{"compound": "one Cl atom on free-standing monolayer 1H-WS2 with one S vacancy in the upper face", "system": "where it lands from below", "method": "rev-vdW-DF2 on r²SCAN+rVV10 geometries", "total magnetic moment [μB]": 1}
{"compound": "interstitial H in the near-interface region of the Al₂SiO₅/GaN(0001) system", "system": "1.8 Å inside GaN from interface 1, where its (0001) Ga face meets Al₂SiO₅, bonds to 1 N in charge state +1 and to 1 Ga in charge state -1", "method": "HSE06", "remark": "one site in one model; the H stays a proton, with its electrons on the stack's own atoms", "net magnetic moment (spin only) in charge state 0 [μB]": 1, "nearest-neighbour distance of the H atom (H–N), q = 0 [Å]": 1.053, "partial charge of the hydrogen atom from intrinsic atomic orbitals, charge state 0 [e]": 0.21, "largest atomic Hirshfeld spin population, on Ga, charge state 0 [μB]": 0.32}
{"compound": "one F atom on free-standing graphene with a four-atom hole (one C and its three neighbours) whose 6 rim atoms each carry one H", "system": "in its deepest site", "method": "rev-vdW-DF2 on r²SCAN+rVV10 geometries", "total magnetic moment [μB]": 1}
{"compound": "interstitial H near the interface of Al2O3 on In-terminated InAs(001)", "system": "1.0 Å into the InAs from interface 2, the lower cation-terminated (001) face of InAs against Al2O3, bonded to 1 O at charge +1, bonded to 1 In at charge -1", "method": "HSE06", "remark": "one site in one model; its depth differs with its charge", "net magnetic moment (spin only) in charge state -1 [μB]": 0.00, "nearest-neighbour distance of the H atom (H–In), q = -1 [Å]": 1.787, "partial charge of the hydrogen atom from intrinsic atomic orbitals, charge state -1 [e]": -0.19}
{"compound": "Hf-site Y near the a-HfO₂/a-InGaZn₄O₇ interface", "system": "5-coordinated site (all O) in amorphous HfO₂, 0.7 Å away from interface 1", "method": "HSE06", "remark": "one site in one model", "net magnetic moment (spin only) in charge state +1 [μB]": 0.00, "nearest-neighbour distance of the Y atom (Y–O), q = +1 [Å]": 2.101, "partial charge of the yttrium atom from intrinsic atomic orbitals, charge state +1 [e]": 1.20}
{"compound": "an O vacancy with added N near the interface of amorphous Al2O3 on amorphous InGa3Zn2O8", "system": "0.4 Å into the amorphous Al2O3 from interface 2", "method": "HSE06", "remark": "one site in one model; the defect moves or rebonds away from this site", "net magnetic moment (spin only) in charge state +5 [μB]": 0.00, "nearest-neighbour distance of the N atom (N–O), q = +5 [Å]": 1.201, "partial charge of the nitrogen atom from intrinsic atomic orbitals, charge state +5 [e]": 0.36}
{"compound": "substitutional C on an O site with added F near the amorphous SiO₂/amorphous InGaZnO₄ interface", "system": "within non-crystalline InGaZnO₄, 1.7 Å from interface no. 1", "method": "HSE06", "remark": "one site in one model", "net magnetic moment (spin only) in charge state +5 [μB]": 0.00}
{"compound": "nitrogen-vacancy–hydrogen complex near the interface of Al₂O₃-capped GaN(0001)", "system": "1.5 Å inside GaN from interface 1, Al₂O₃/GaN on the (0001) Ga face", "method": "HSE06", "remark": "one site in one model; its depth differs with its charge", "net magnetic moment (spin only) in charge state 0 [μB]": 0.00, "nearest-neighbour distance of the H atom (H–Ga), q = 0 [Å]": 1.658, "partial charge of the hydrogen atom from intrinsic atomic orbitals, charge state 0 [e]": -0.18}
{"compound": "Ga dangling bond with three N back-bonds plus an added F atom near the interface between Si₃N₄ and GaN(11̄00)", "system": "0.6 Å from interface 1 on the GaN side", "method": "HSE06", "remark": "one site in one model; the passivant also bonds to other atoms", "net magnetic moment (spin only) in charge state +2 [μB]": 0.00, "nearest-neighbour distance of the F atom (F–Si), q = +2 [Å]": 1.836, "partial charge of the fluorine atom from intrinsic atomic orbitals, charge state +2 [e]": -0.47}
{"compound": "regular Si-Si bond with an added N atom near the SiO₂/Si(001) interface", "system": "within non-crystalline SiO₂, 0.2 Å from interface no. 2", "method": "HSE06", "remark": "one site in one model; the defect moves or rebonds away from this site", "net magnetic moment (spin only) in charge state +1 [μB]": 0.00, "nearest-neighbour distance of the N atom (N–Si), q = +1 [Å]": 1.707, "partial charge of the nitrogen atom from intrinsic atomic orbitals, charge state +1 [e]": -1.12}
{"compound": "Si dangling bond (backed by three O) with added H near the interface of SiO2 on Si0.75Ge0.25(001) strained to Si", "system": "within non-crystalline SiO₂, 3.6 Å from interface no. 2", "method": "HSE06", "remark": "one site in one model", "net magnetic moment (spin only) in charge state 0 [μB]": 0.00}
{"compound": "oxygen interstitial close to the amorphous ZrO₂/amorphous Al₂O₃ interface", "system": "in a-ZrO₂, 4.4 Å from interface 2, nearest neighbours 2 O + 1 Zr (q = +2) and 3 Zr (q = -2)", "method": "HSE06", "remark": "one site in one model", "net magnetic moment (spin only) in charge state +1 [μB]": 1, "nearest-neighbor distance of the O atom, to O, charge state +1 [Å]": 1.297, "partial charge of the oxygen atom from intrinsic atomic orbitals, charge state +1 [e]": -0.22, "largest atomic Hirshfeld spin population, on O, charge state +1 [μB]": 0.51}